Calculated properties

Formula; Case; Functional; Remark; Closest O–W contact distance to the surface [Å]; max. O-W bond length (adsorbate-substrate) [Å]; z coordinate relative to the highest non-hydrogen atom of the slab without adsorbate [Å]
O(2×1)/W(110) with threefold-hollow adsorption at θ_O = 0.5; "O atom (bonded to 3 W of the surface; one of 2 alike) of reacted RuO4 (split into O2Ru (on W) and 2 × O (on W)), at a coverage of 0.88/nm²"; r2SCAN+rVV10; other products may be lower; 2.00; 2.11; 0.1